Relaxed structures from a DFT study of NH2 adsorbed on Al/Ru-terminated RuAl(110)

They can include metastable forms and reference structures, such as a clean host or a free molecule. Learned potentials proposed many of the starting structures, and made any amorphous part.

A slab (Al32H2NRu32), relaxed in rev-vdW-DF2 with the first 32 atoms held:
67
Lattice="10.3674 0 0 -3.4558 9.7744 0 0 0 22.5" pbc="T T F"
Ru 0.864 1.222 6
Al 3.456 1.222 6
Ru 6.048 1.222 6
Al 8.639 1.222 6
Al 0 3.665 6
Ru 2.592 3.665 6
Al 5.184 3.665 6
Ru 7.776 3.665 6
Ru -0.864 6.109 6
Al 1.728 6.109 6
Ru 4.32 6.109 6
Al 6.912 6.109 6
Al -1.728 8.553 6
Ru 0.864 8.553 6
Al 3.456 8.553 6
Ru 6.048 8.553 6
Al 0 0 8.116
Ru 2.592 0 8.116
Al 5.184 0 8.116
Ru 7.776 0 8.116
Ru -0.864 2.444 8.116
Al 1.728 2.444 8.116
Ru 4.32 2.444 8.116
Al 6.912 2.444 8.116
Al -1.728 4.887 8.116
Ru 0.864 4.887 8.116
Al 3.456 4.887 8.116
Ru 6.048 4.887 8.116
Ru -2.592 7.331 8.116
Al 0 7.331 8.116
Ru 2.592 7.331 8.116
Al 5.184 7.331 8.116
Al 3.439 1.212 10.204
Ru 6.027 1.228 10.207
Al 8.601 1.193 10.222
Al 0.017 3.696 10.199
Ru 2.606 3.659 10.214
Al 5.192 3.678 10.21
Ru 7.788 3.653 10.201
Ru -0.877 6.124 10.205
Al 1.718 6.096 10.213
Ru 4.303 6.112 10.197
Al 6.893 6.092 10.199
Ru 0.876 8.539 10.206
Al -1.716 8.58 10.211
Al 3.468 8.578 10.21
Ru 0.83 1.231 10.252
Ru 6.064 8.559 10.256
Ru -0.868 2.483 12.232
Ru 2.646 0.005 12.313
Al 5.225 0.009 12.325
Al 1.735 2.445 12.348
Ru 4.318 2.443 12.29
Al 6.9 2.44 12.313
Al -1.715 4.865 12.336
Ru 0.875 4.892 12.322
Al 3.463 4.894 12.348
Ru 6.056 4.878 12.312
Ru -2.531 7.271 12.261
Al 0.039 7.336 12.343
Ru 2.613 7.336 12.28
Al 5.199 7.283 12.289
Ru 7.786 0.02 12.394
Al -3.357 9.712 12.463
N 5.806 9.712 13.984
H 9.223 0.755 14.6
H 5.78 8.877 14.578

A slab (Al32H2NRu32), relaxed in rev-vdW-DF2 with the first 32 atoms held:
67
Lattice="10.3674 0 0 -3.4558 9.7744 0 0 0 22.5" pbc="T T F"
Ru 0.864 1.222 6
Al 3.456 1.222 6
Ru 6.048 1.222 6
Al 8.639 1.222 6
Al 0 3.665 6
Ru 2.592 3.665 6
Al 5.184 3.665 6
Ru 7.776 3.665 6
Ru -0.864 6.109 6
Al 1.728 6.109 6
Ru 4.32 6.109 6
Al 6.912 6.109 6
Al -1.728 8.553 6
Ru 0.864 8.553 6
Al 3.456 8.553 6
Ru 6.048 8.553 6
Al 0 0 8.116
Ru 2.592 0 8.116
Al 5.184 0 8.116
Ru 7.776 0 8.116
Ru -0.864 2.444 8.116
Al 1.728 2.444 8.116
Ru 4.32 2.444 8.116
Al 6.912 2.444 8.116
Al -1.728 4.887 8.116
Ru 0.864 4.887 8.116
Al 3.456 4.887 8.116
Ru 6.048 4.887 8.116
Ru -2.592 7.331 8.116
Al 0 7.331 8.116
Ru 2.592 7.331 8.116
Al 5.184 7.331 8.116
Ru 0.854 1.224 10.201
Al 3.464 1.217 10.207
Ru 6.051 1.223 10.212
Al 8.639 1.22 10.203
Ru 2.586 3.675 10.201
Al 5.184 3.665 10.212
Ru 7.781 3.656 10.201
Ru -0.853 6.107 10.201
Al 1.729 6.111 10.203
Ru 4.316 6.108 10.212
Al 6.904 6.115 10.208
Ru 0.863 8.549 10.212
Al -1.728 8.552 10.212
Al 3.455 8.552 10.229
Ru 6.047 8.557 10.212
Al 0 3.665 10.283
Al 1.805 2.39 12.237
Al 8.562 4.941 12.237
Al 0.021 0.025 12.339
Ru 7.814 0.054 12.308
Ru 4.346 2.431 12.299
Al 6.93 2.471 12.339
Al 3.438 4.859 12.339
Ru 6.022 4.9 12.299
Al -0.021 7.306 12.339
Ru 2.553 7.277 12.308
Al 5.145 7.358 12.342
Ru 7.755 7.35 12.3
Al 1.767 9.747 12.342
Ru -0.843 9.755 12.299
Ru -0.834 2.485 12.479
Ru 0.834 4.846 12.479
N 0 3.665 14.007
H 0.671 3.19 14.619
H -0.67 4.138 14.62

A slab (Al32H2NRu32), relaxed in rev-vdW-DF2 with the first 32 atoms held:
67
Lattice="10.3674 0 0 -3.4558 9.7744 0 0 0 22.5" pbc="T T F"
Ru 0.864 1.222 6
Al 3.456 1.222 6
Ru 6.048 1.222 6
Al 8.639 1.222 6
Al 0 3.665 6
Ru 2.592 3.665 6
Al 5.184 3.665 6
Ru 7.776 3.665 6
Ru -0.864 6.109 6
Al 1.728 6.109 6
Ru 4.32 6.109 6
Al 6.912 6.109 6
Al -1.728 8.553 6
Ru 0.864 8.553 6
Al 3.456 8.553 6
Ru 6.048 8.553 6
Al 0 0 8.116
Ru 2.592 0 8.116
Al 5.184 0 8.116
Ru 7.776 0 8.116
Ru -0.864 2.444 8.116
Al 1.728 2.444 8.116
Ru 4.32 2.444 8.116
Al 6.912 2.444 8.116
Al -1.728 4.887 8.116
Ru 0.864 4.887 8.116
Al 3.456 4.887 8.116
Ru 6.048 4.887 8.116
Ru -2.592 7.331 8.116
Al 0 7.331 8.116
Ru 2.592 7.331 8.116
Al 5.184 7.331 8.116
Ru 0.86 1.222 10.229
Al 3.426 1.209 10.168
Ru 6.029 1.235 10.236
Al 8.631 1.213 10.221
Al -0.003 3.642 10.169
Al 5.186 3.697 10.168
Ru 7.776 3.664 10.199
Ru -0.851 6.1 10.232
Al 1.749 6.12 10.169
Ru 4.319 6.113 10.229
Al 6.916 6.115 10.221
Al -1.732 8.546 10.221
Ru 0.865 8.553 10.199
Al 3.461 8.563 10.221
Ru 6.048 8.552 10.217
Ru 2.592 3.665 10.282
Ru 4.473 2.335 12.194
Ru 0.725 4.985 12.202
Ru 2.601 0.062 12.292
Ru -0.799 2.471 12.287
Ru 5.992 4.858 12.292
Ru 2.587 7.26 12.287
Ru 7.76 7.341 12.325
Ru 4.338 9.762 12.327
Al 0.011 0.012 12.363
Al 7.019 2.445 12.359
Al 8.545 4.887 12.352
Al 5.176 7.316 12.364
Al -0.032 7.42 12.352
Al 1.763 9.673 12.359
Al 1.782 2.503 12.453
Al 3.417 4.816 12.453
N 2.598 3.66 13.892
H 3.27 3.185 14.518
H 1.927 4.135 14.518
